Compound	Symmetry	System	Theory	Remark	Result	experimental value
Li2Sr6SbAsO12	R-3	+1.6% biaxial strain parallel to (11-20)	DFT-PBEsol	doubtful	directionally averaged hole effective mass (harmonic mean) 2.145 m_0	-
ordered Ge1.5Si1.5N4	Cc	+0.75% biaxial strain parallel to (001)	DFT-PBE	doubtful	directionally averaged hole effective mass (harmonic mean) 1.476 m_0	-
wurtzite aluminum phosphide	-	-	DFT (LDA)	-	directionally averaged hole effective mass (harmonic mean) 0.439 m_0; G_Hill 47.70 GPa; E_VRH 121.3 GPa; elastic stiffness c11 158.9 GPa; elastic stiffness c12 60.35 GPa	-
InGa2AlSb4	Cm	-	mBJ	-	directionally averaged hole effective mass (harmonic mean) 0.126 m_0	-
orthorhombic barium titanate	-	[100] axis strained uniaxially by +4.5%	DFT-PBE	-	directionally averaged hole effective mass (harmonic mean) 1.254 m_0; total energy per atom referenced to zero strain 13.71 meV/atom; stress along the uniaxial loading direction (positive for tension) 7.298 GPa	-
Pb2Zn2TeSe3	Fmm2	-	DFT-PBE	doubtful	directionally averaged hole effective mass (harmonic mean) 1.350 m_0	-
K3SbCl6	Fm-3m	-	DFT-PBEsol	-	directionally averaged hole effective mass (harmonic mean) 1.375 m_0	-
Na2AgBi3S6	C2/m	(001) plane strained biaxially by +1%, remaining dimensions unchanged	DFT (LDA)	-	directionally averaged hole effective mass (harmonic mean) 0.468 m_0	-
ScBi2FeO6	R3	-	LDA+U	not the ground state	directionally averaged hole effective mass (harmonic mean) 1.546 m_0; max. atomic spin moment m_s 4.199 Bohr magnetons	-
WMoO6	Pm	+3.6% biaxial strain in the (001) plane	rev-vdW-DF2	-	directionally averaged hole effective mass (harmonic mean) 2.300 m_0; total energy per atom referenced to zero strain 25.67 meV/atom; mean biaxial stress (tension positive) 8.372 GPa	-
ZrWO5	Pm	+2% biaxial strain in the (001) plane	GLLB-SC	-	directionally averaged hole effective mass (harmonic mean) 2.706 m_0	-
ZrSn2S3Se3	Cm	-	DFT (LDA)	doubtful: the gap is so narrow that the bands may be inverted	directionally averaged hole effective mass (harmonic mean) 0.377 m_0	-
monoclinic zirconia	P2_1/c	ε = +2% along [001], all other strain components zero	DFT-PBEsol	doubtful	directionally averaged hole effective mass (harmonic mean) 2.696 m_0; total energy per atom referenced to zero strain 3.342 meV/atom	-
kyanite (Al2SiO5)	P-1	-	DFT-r2SCAN	-	directionally averaged hole effective mass (harmonic mean) 2.407 m_0	-
elpasolite cesium sodium yttrium chloride	-	at 1.5 gigapascals	DFT (LDA)	doubtful	directionally averaged hole effective mass (harmonic mean) 1.403 m_0	-
Zr2GeSiO8	I-4	-2% biaxial strain parallel to (100)	DFT-PBE	-	directionally averaged hole effective mass (harmonic mean) 1.394 m_0; total energy per atom referenced to zero strain 9.652 meV/atom; mean biaxial stress (tension positive) -7.294 GPa	-
SrAl2TiO6	R32	-	vdW-DF	-	directionally averaged hole effective mass (harmonic mean) 1.409 m_0	-
Na6O2BrI	P4/mmm	-	DFT-PBE	-	directionally averaged hole effective mass (harmonic mean) 1.357 m_0; G_Hill 20.83 GPa; E_VRH 50.86 GPa; elastic stiffness c11 57.81 GPa; elastic stiffness c12 17.03 GPa	-
Sb2Te3	Pnma	+2% biaxial strain in the (100) plane	DFT (LDA)	doubtful	directionally averaged hole effective mass (harmonic mean) 0.267 m_0	unstrained Sb2Te3 (R-3m): hole mass 0.34 m_e (lower valence band, pocket principal axis m2)
WMoS4	P-6m2	+3.6% shear strain between [1-100] and [0001]	GFN1-xTB (tight binding)	doubtful: it relaxed to a cell whose proportions differ from the given one's by over 8%	directionally averaged hole effective mass (harmonic mean) 0.720 m_0; total energy per atom referenced to zero strain 0.625 meV/atom; τ 0.305 GPa	-
ZrPtS4	P2/m	-3% biaxial strain in the (100) plane	PBE+rVV10L	-	directionally averaged hole effective mass (harmonic mean) 0.536 m_0	-
SrPbSn2O6	I-42m	ε = -1.5% along [110], all other strain components zero	DFT-PBE	-	directionally averaged hole effective mass (harmonic mean) 1.379 m_0; total energy per atom referenced to zero strain 2.567 meV/atom; stress along the uniaxial loading direction (positive for tension) -3.680 GPa	-
ordered W0.25Mo0.75Te2	Pmm2	+1.6% biaxial strain parallel to (010)	DFT (LDA)	-	directionally averaged hole effective mass (harmonic mean) 1.227 m_0	-
KScF4	I-4m2	-	DFT-r2SCAN	doubtful	directionally averaged hole effective mass (harmonic mean) 3.845 m_0	-